When a vacant O site with NH introduced, near the interface of amorphous HfO₂ on amorphous In₂O₃ (1.0 Å into the amorphous HfO2 from interface 1) is calculated with HISS (remark: one site in one model; a lower structure may be missing; the passivant doesn't stay bonded at the defect; its depth differs with its charge; not checked against measurements), the E_b vs. free NH radical (E_F = E_VBM of a-In₂O₃, positive if bound) is 6.25 eV and the energy released on attaching a gas-phase NH radical with E_F midway between the VBM and CBM of amorphous In₂O₃ is 3.29 eV.
When a vacant O site with NH introduced, near the interface of amorphous SiO₂ on amorphous InGaZnO₄ (6.4 Å into the amorphous InGaZnO4 from interface 1) is calculated with HSE06 (remark: one site in one model; a nearby site is lower; a lower state of another sort isn't counted; a lower structure may be missing; the passivant doesn't stay bonded at the defect; includes a wider rearrangement of the stack; an unsure charge correction; not checked against measurements), the binding energy (positive if bound) relative to a free NH radical, charge +2 before and after is 2.54 eV, the E_b vs. free NH radical (E_F = E_VBM of a-InGaZnO₄, positive if bound) is 6.01 eV and the energy released on attaching a gas-phase NH radical with E_F midway between the VBM and CBM of amorphous InGaZnO₄ is 3.61 eV.